Calculated properties

Sb₄O₅F₂ (P2₁/c, No. 14) by r2SCAN+rVV10 -> modulus of rigidity 13.9 GPa, elastic modulus 35.1 GPa, Poisson coefficient 0.26, ρ 5.18 g cm⁻³, inverse volume compressibility 17.0 GPa, elastic anisotropy index Aᵁ 12
ZrBi (Cmcm) by r2SCAN -> modulus of rigidity 52.9 GPa, elastic modulus 133 GPa, Poisson coefficient 0.25, ρ 9.82 g cm⁻³, inverse volume compressibility 88.0 GPa, elastic anisotropy index Aᵁ 0.58
Ba2MgH6 (P-3m1) by r2SCAN -> modulus of rigidity 32.9 GPa, elastic modulus 77.5 GPa, Poisson coefficient 0.18, ρ 3.99 g cm⁻³, inverse volume compressibility 40.1 GPa, elastic anisotropy index Aᵁ 0.26
olivine lithium cobalt arsenate by r2SCAN+U -> modulus of rigidity 48.1 GPa, elastic modulus 123 GPa, Poisson coefficient 0.28, ρ 4.45 g cm⁻³, inverse volume compressibility 93.1 GPa, elastic anisotropy index Aᵁ 0.27
Al₇Se₁₀ (R32, No. 155) by r2SCAN+rVV10 -> modulus of rigidity 20.5 GPa, elastic modulus 49.4 GPa, Poisson coefficient 0.20, ρ 3.78 g cm⁻³, inverse volume compressibility 27.1 GPa, elastic anisotropy index Aᵁ 0.15
CuMn₂O₆ (P-31m, No. 162) by r2SCAN+U+rVV10 -> modulus of rigidity 39.5 GPa, elastic modulus 101 GPa, Poisson coefficient 0.27, ρ 4.81 g cm⁻³, inverse volume compressibility 41.6 GPa, elastic anisotropy index Aᵁ 11
Ba₂NF (P-3m1, No. 164) by r2SCAN -> modulus of rigidity 21.5 GPa, elastic modulus 56.5 GPa, Poisson coefficient 0.31, ρ 5.75 g cm⁻³, inverse volume compressibility 50.7 GPa, elastic anisotropy index Aᵁ 0.73
tetragonal BaNi2As2 (I4/mmm) by r2SCAN -> modulus of rigidity 28.6 GPa, elastic modulus 75.6 GPa, Poisson coefficient 0.32, ρ 6.68 g cm⁻³, inverse volume compressibility 69.8 GPa, elastic anisotropy index Aᵁ 1.1